First-principles data

isolated neutral Mg–Os diatomic system, lowest-energy state found, with respect to the isolated atoms by scalar-relativistic ωB97M-V (remark: not checked against measurements; lacks spin-orbit coupling, which matters here) -> interaction energy at a separation of 0.9 Å 169.0 eV, interaction energy at a separation of 1 Å 107.5 eV, interaction energy at a separation of 1.1 Å 68.68 eV, interaction energy at a separation of 1.2 Å 44.39 eV, interaction energy at a separation of 1.3 Å 29.34 eV, interaction energy at a separation of 1.4 Å 20.00 eV
an isolated pair of neutral Be and Nb atoms, lowest electronic state found, relative to the separate atoms by scalar-relativistic ωB97M-V (remark: not checked against measurements) -> interaction energy at a separation of 0.35 Å 1008.5 eV, interaction energy at a separation of 0.4 Å 715.1 eV, interaction energy at a separation of 0.45 Å 517.6 eV, interaction energy at a separation of 0.5 Å 383.0 eV, interaction energy at a separation of 0.6 Å 222.6 eV, interaction energy at a separation of 0.7 Å 136.4 eV
isolated neutral Sc–La diatomic system, lowest-energy state found, with respect to the isolated atoms by scalar-relativistic MP2 (remark: not checked against measurements) -> interaction energy at a separation of 0.4 Å 3609.1 eV, interaction energy at a separation of 0.45 Å 2631.7 eV, interaction energy at a separation of 0.5 Å 1929.3 eV, interaction energy at a separation of 0.6 Å 1059.0 eV, interaction energy at a separation of 0.7 Å 623.8 eV, interaction energy at a separation of 0.8 Å 393.8 eV
isolated neutral Si–La diatomic system, lowest-energy state found, with respect to the isolated atoms by scalar-relativistic ωB97M-V (remark: not checked against measurements) -> interaction energy at a separation of 0.6 Å 823.8 eV, interaction energy at a separation of 0.7 Å 495.2 eV, interaction energy at a separation of 0.8 Å 312.3 eV, interaction energy at a separation of 0.9 Å 209.5 eV, interaction energy at a separation of 1 Å 146.9 eV, interaction energy at a separation of 1.1 Å 102.4 eV
isolated neutral Mg–Fe diatomic system, lowest-energy state found, with respect to the isolated atoms by scalar-relativistic r²SCAN (remark: not checked against measurements) -> interaction energy at a separation of 0.15 Å 10629.3 eV, interaction energy at a separation of 0.2 Å 6057.1 eV, interaction energy at a separation of 0.25 Å 3831.4 eV, interaction energy at a separation of 0.3 Å 2584.1 eV, interaction energy at a separation of 0.35 Å 1741.2 eV, interaction energy at a separation of 0.4 Å 1202.4 eV
isolated neutral N–Kr diatomic system, lowest-energy state found, with respect to the isolated atoms by scalar-relativistic ωB97M-V (remark: not checked against measurements) -> interaction energy at a separation of 0.4 Å 1028.3 eV, interaction energy at a separation of 0.45 Å 743.6 eV, interaction energy at a separation of 0.5 Å 551.7 eV, interaction energy at a separation of 0.6 Å 324.7 eV, interaction energy at a separation of 0.7 Å 200.4 eV, interaction energy at a separation of 0.8 Å 123.2 eV
an isolated pair of neutral S and Kr atoms, lowest electronic state found, relative to the separate atoms by scalar-relativistic r²SCAN (remark: not checked against measurements) -> interaction energy at a separation of 3 Å 0.071 eV, interaction energy at a separation of 3.25 Å 0.007 eV
isolated neutral Sc–Os diatomic system, lowest-energy state found, with respect to the isolated atoms by scalar-relativistic LDA (remark: not checked against measurements) -> interaction energy at a separation of 0.3 Å 8990.4 eV, interaction energy at a separation of 0.35 Å 6010.3 eV, interaction energy at a separation of 0.4 Å 4117.7 eV, interaction energy at a separation of 0.45 Å 2883.3 eV, interaction energy at a separation of 0.5 Å 2070.2 eV, interaction energy at a separation of 0.6 Å 1136.4 eV
isolated neutral Na–Ca diatomic system, lowest-energy state found, with respect to the isolated atoms by scalar-relativistic r²SCAN (remark: not checked against measurements) -> interaction energy at a separation of 1.5 Å 10.65 eV, interaction energy at a separation of 1.6 Å 7.713 eV, interaction energy at a separation of 1.8 Å 4.358 eV, interaction energy at a separation of 2 Å 2.680 eV, interaction energy at a separation of 2.2 Å 1.719 eV, interaction energy at a separation of 2.4 Å 1.112 eV
isolated neutral H–He diatomic system, lowest-energy state found, with respect to the isolated atoms by scalar-relativistic MP2 (remark: not checked against measurements) -> interaction energy at a separation of 2 Å 0.096 eV, interaction energy at a separation of 2.2 Å 0.048 eV
isolated neutral Ni–Kr diatomic system, lowest-energy state found, with respect to the isolated atoms by scalar-relativistic CCSD(T) (remark: not checked against measurements) -> interaction energy at a separation of 0.8 Å 298.9 eV, interaction energy at a separation of 0.9 Å 173.1 eV, interaction energy at a separation of 1 Å 104.3 eV, interaction energy at a separation of 1.1 Å 64.74 eV, interaction energy at a separation of 1.2 Å 40.85 eV, interaction energy at a separation of 1.3 Å 25.86 eV
pair of neutral Pd atoms in vacuum, lowest-energy state found, with respect to the isolated atoms by scalar-relativistic Hartree-Fock (remark: not checked against measurements) -> interaction energy at a separation of 0.35 Å 8381.9 eV, interaction energy at a separation of 0.4 Å 5743.0 eV, interaction energy at a separation of 0.45 Å 4103.5 eV, interaction energy at a separation of 0.5 Å 3034.4 eV, interaction energy at a separation of 0.6 Å 1733.3 eV, interaction energy at a separation of 0.7 Å 994.9 eV